{"formula": "CHCHCCHCHO on the (0001) surface of ruthenium", "xc": "rev-vdW-DF2", "nearest-neighbour C_ads–Ru_surf distance [Å]": 2.05, "nearest-neighbour H_ads–Ru_surf distance [Å]": 1.88, "nearest-neighbour O_ads–Ru_surf distance [Å]": 2.12, "maximum C-C bond length within the adsorbate [Å]": 1.45, "r(C–H) within the adsorbate [Å]": 1.20, "r(C–O) within the adsorbate [Å]": 1.31}